1. zinc-blende CdTe (F-43m), interstitial H, charge -1, atom: Te with 4 Cd at 2.80 to 3.33 Å, 5.3 Å from the defect: r²SCAN ΔSCF (remark: such values missed their lab check, which had only other elements) core-level Te 3d binding-energy shift (relative to the perfect crystal) -0.48 eV, initial-state part of the Te 3d shift (relative to the perfect crystal) -0.46 eV, final-state (screening) part of the Te 3d shift (relative to the perfect crystal) -0.02 eV